DFT results

| Formula | Symmetry | System | Theory | Remark | Variation in defect formation energy with Fermi level at the top of the valence band, charge state +2, isotropic volume change of +1.5% [meV] |
|---|---|---|---|---|---|
| monoclinic ZrO2 | P21/c | C on O's site next to Y on Zr's site, in its lowest form at each charge | HSE | the supercell may bias an open shell's anisotropy; a charge isn't stable at this strain; not checked against measurements | -106 |